Simulation summary

HSE06 (relaxed in HSE06) gives the Cl-for-O substitution in amorphous Ga-Zn oxide with 1 Ga to every 2 Zn (at an O site originally bonded to Ga at 1.85 Å, Zn at 1.97 Å, Zn at 2.02 Å, Zn at 2.12 Å) (remark: a learned potential made the glass; not checked against measurements; one site in one model) a Fermi level, counted upwards from the conduction band minimum, at which the ion takes two electrons and parts into a neutral O vacancy and a distant ion (charge +1) of -0.09 eV.

HSE gives the F-for-O substitution in amorphous In-Zn oxide with 1 In to every 1 Zn (at an O site originally bonded to Zn at 1.96 Å, In at 2.02 Å, In at 2.14 Å) (remark: a learned potential made the glass; not checked against measurements; one site in one model) a Fermi level, counted upwards from the conduction band minimum, at which the ion takes two electrons and parts into a neutral O vacancy and a distant ion (charge +1) of 0.79 eV.

r²SCAN predicts that the Cl_O defect in a-In-Ga-Zn-O with a cation ratio of In:Ga:Zn = 1:3:6 (at an O site originally bonded to Ga at 1.83 Å, Zn at 1.94 Å, Zn at 1.94 Å, Zn at 2.40 Å) (remark: a learned potential made the glass; not checked against measurements; one site in one model) has a Fermi level, counted upwards from the conduction band minimum, at which the ion takes two electrons and parts into a neutral O vacancy and a distant ion (charge +1) of 0.36 eV.

HSE gives F on O's site in amorphous Ga-Zn oxide (Ga:Zn = 2:1) (at an O site originally bonded to Ga at 1.85 Å, Ga at 1.90 Å, Ga at 1.90 Å) (remark: a learned potential made the glass; not checked against measurements; one site in one model) a Fermi level, counted upwards from the conduction band minimum, at which the ion takes two electrons and parts into a neutral O vacancy and a distant ion (charge +1) of -0.10 eV.